First-principles data

- SrNiPdZn in R3m: r²SCAN ⟨V_Bader⟩(Sr) 20.8 Å³, ⟨V_Bader⟩(Ni) 19.0 Å³, ⟨V_Bader⟩(Pd) 24.6 Å³, ⟨V_Bader⟩(Zn) 18.3 Å³
- IrPt3Sb8 in R-3: r²SCAN ⟨V_Bader⟩(Ir) 22.1 Å³, ⟨V_Bader⟩(Pt) 22.9 Å³, ⟨V_Bader⟩(Sb) 22.8 Å³
- CeCoGeH in P4/nmm: r²SCAN ⟨V_Bader⟩(Ce) 19.7 Å³, ⟨V_Bader⟩(Co) 13.6 Å³, ⟨V_Bader⟩(Ge) 20.1 Å³, ⟨V_Bader⟩(H) 8.0 Å³
- Ca8As5I in I-4: r2SCAN+rVV10 ⟨V_Bader⟩(Ca) 14.7 Å³, ⟨V_Bader⟩(As) 41.0 Å³, ⟨V_Bader⟩(I) 42.2 Å³
- Rb2Mn(SO4)F3 in P21/c: r2SCAN+U ⟨V_Bader⟩(Rb) 26.6 Å³, ⟨V_Bader⟩(Mn) 7.7 Å³, ⟨V_Bader⟩(S) 3.6 Å³, ⟨V_Bader⟩(O) 17.0 Å³, ⟨V_Bader⟩(F) 15.4 Å³
- MnInBr2Cl in P21/m: r2SCAN+U+rVV10 ⟨V_Bader⟩(Mn) 12.1 Å³, ⟨V_Bader⟩(In) 31.0 Å³, ⟨V_Bader⟩(Br) 34.1 Å³, ⟨V_Bader⟩(Cl) 29.7 Å³
- Sr2YSbO6 in Fm-3m: r²SCAN ⟨V_Bader⟩(Sr) 17.7 Å³, ⟨V_Bader⟩(Y) 11.4 Å³, ⟨V_Bader⟩(Sb) 8.4 Å³, ⟨V_Bader⟩(O) 14.7 Å³
- YMg3Pt12 in P4/mmm: r²SCAN ⟨V_Bader⟩(Y) 11.9 Å³, ⟨V_Bader⟩(Mg) 5.0 Å³, ⟨V_Bader⟩(Pt) 18.7 Å³